{"compound": "aluminum nitride", "system": "vacancy–Y complex (V(Al)–Y(Al)), charge -1, spin 1, about Cs symmetry, nucleus: Al with 4 N at 1.78 to 1.92 Å, 3.14 Å from the atom with the most spin, mean of 2 alike", "method": "PBEsol on HSE06 geometries", "remark": "the isotropic part lacks core polarization", "²⁷Al Fermi contact coupling A_iso [MHz]": -4.11, "axial part b of the aluminum-27 hyperfine interaction (A∥ = A_iso + 2b) [MHz]": 0.45}
{"compound": "α-aluminium oxide", "system": "O–La complex (Oᵢ–La(Al)), charge +1, spin 1/2, about C1 symmetry, nucleus: Al with 6 O at 1.77 to 1.96 Å, 1.78 Å from the atom with the most spin", "method": "HSE06", "remark": "the isotropic part lacks core polarization", "²⁷Al Fermi contact coupling A_iso [MHz]": -15.7, "axial part b of the aluminum-27 hyperfine interaction (A∥ = A_iso + 2b) [MHz]": 1.58}